{"compound": "beta-PbO₂", "method": "DFT (r2SCAN)", "formation energy [eV atom⁻¹]": -0.96, "experiment": "formation enthalpy = -65 kcal/mol, or -0.94 eV/atom (291 K)"}
{"compound": "trigonal La₆MgSn₂S₁₄", "space_group": "P3", "method": "DFT (r2SCAN)", "formation energy [eV atom⁻¹]": -1.94}
{"compound": "Lu2O2(O2)", "space_group": "C2/m", "method": "DFT (r2SCAN)", "formation energy [eV atom⁻¹]": -3.20}
{"compound": "orthorhombic NaCdVO₄", "space_group": "Cmcm", "method": "DFT (r2SCAN)", "formation energy [eV atom⁻¹]": -2.20}
{"compound": "RaAsF", "space_group": "Cmcm", "method": "r2SCAN+rVV10", "formation energy [eV atom⁻¹]": -2.53}
{"compound": "orthorhombic Li₃NbO₄", "space_group": "Pmn2₁", "method": "DFT (r2SCAN)", "formation energy [eV atom⁻¹]": -2.61}
{"compound": "monoclinic Ca₃V₂O₇", "space_group": "Cm", "method": "r2SCAN+U", "formation energy [eV atom⁻¹]": -2.99}
{"compound": "β-PbTeO₃", "method": "DFT (r2SCAN)", "formation energy [eV atom⁻¹]": -1.22}
{"compound": "cubic NdRh₃B", "space_group": "Pm-3m", "method": "DFT (r2SCAN)", "formation energy [eV atom⁻¹]": -0.75}
{"compound": "YAlO3", "space_group": "Imma", "method": "DFT (r2SCAN)", "formation energy [eV atom⁻¹]": -3.61, "experiment": "YAlO3 (perovskite, Pnma): formation enthalpy = -1813.4 kJ/mol (298 K)"}
{"compound": "tetragonal Ba₂MnZn₂As₂O₂", "space_group": "I4/mmm", "method": "DFT (r2SCAN)", "formation energy [eV atom⁻¹]": -1.55}
{"compound": "orthorhombic Ag₂SiS₃", "space_group": "Cmc2₁", "method": "DFT (r2SCAN)", "formation energy [eV atom⁻¹]": -0.46}
{"compound": "Li2AlO(BO3)", "space_group": "P21/c", "method": "DFT (r2SCAN)", "formation energy [eV atom⁻¹]": -2.75}
{"compound": "hexagonal La₃AgSiS₇", "space_group": "P6₃", "method": "DFT (r2SCAN)", "formation energy [eV atom⁻¹]": -1.86}
{"compound": "AgPdF6", "space_group": "P-1", "method": "DFT (r2SCAN)", "formation energy [eV atom⁻¹]": -1.42}
{"compound": "monoclinic Y₂Bi₂O₇", "space_group": "Cm", "method": "DFT (r2SCAN)", "formation energy [eV atom⁻¹]": -2.32}
{"compound": "triclinic Cu₃NiF₆", "space_group": "P-1", "method": "r2SCAN+U", "formation energy [eV atom⁻¹]": -1.62}
{"compound": "tetragonal ZnIn₂CrF₆", "space_group": "I4/mmm", "method": "r2SCAN+U", "formation energy [eV atom⁻¹]": -2.28}
{"compound": "tetragonal MgGa₂GeN₄", "space_group": "I-42m", "method": "DFT (r2SCAN)", "formation energy [eV atom⁻¹]": -0.67}
{"compound": "rhombohedral ZnNiF₆", "space_group": "R-3", "method": "r2SCAN+U", "formation energy [eV atom⁻¹]": -1.96}
{"compound": "tetragonal YAgOSe", "space_group": "P4/nmm", "method": "DFT (r2SCAN)", "formation energy [eV atom⁻¹]": -2.16}
{"compound": "monoclinic Sb₄Te₃Se₃", "space_group": "Cm", "method": "r2SCAN+rVV10", "formation energy [eV atom⁻¹]": -0.21}
{"compound": "hexagonal BaZrSi₃O₉", "space_group": "P-6c2", "method": "DFT (r2SCAN)", "formation energy [eV atom⁻¹]": -3.29}
{"compound": "monoclinic CuNiCoF₆", "space_group": "C2/c", "method": "r2SCAN+U", "formation energy [eV atom⁻¹]": -2.12}
{"compound": "triclinic C₁₀H₂₆O₆P₂Sn", "space_group": "P-1", "method": "r2SCAN+rVV10", "formation energy [eV atom⁻¹]": -0.52}
{"compound": "orthorhombic Ca₂PbO₄", "space_group": "Pbam", "method": "DFT (r2SCAN)", "formation energy [eV atom⁻¹]": -2.36}
{"compound": "HgCd2Te3", "space_group": "Cmc21", "method": "r2SCAN+rVV10", "formation energy [eV atom⁻¹]": -0.39}
{"compound": "Ag2AlF5", "space_group": "Immm", "method": "DFT (r2SCAN)", "formation energy [eV atom⁻¹]": -2.54}
{"compound": "triclinic BaCr₂(P₂O₇)₂", "space_group": "P-1", "method": "r2SCAN+U", "formation energy [eV atom⁻¹]": -2.66}
{"compound": "triclinic K₂TiSi₆O₁₅", "space_group": "P-1", "method": "DFT (r2SCAN)", "formation energy [eV atom⁻¹]": -2.99}
{"compound": "orthorhombic BiIn₂S₄", "space_group": "Imma", "method": "r2SCAN+rVV10", "formation energy [eV atom⁻¹]": -0.55}
{"compound": "orthorhombic Zn₂SiO₅", "space_group": "Imm2", "method": "DFT (r2SCAN)", "formation energy [eV atom⁻¹]": -1.87}